Simulation summary

The (110) face of cubic MnRhCoZn (F-43m, cubic) (8.2 Å slab) was studied in HSE, where its density of states within about 0.2 eV of the Fermi level equals 0.303 states/eV per atom, its spin polarisation near the Fermi level equals -36.12 % and its largest spin moment on one atom equals 4.229 μB.
Within HISS, tetragonal Mg<sub>4</sub>AgCu (I422, tetragonal) is found to have a density of states within about 0.2 eV of the Fermi level of 0.271 states/eV per atom.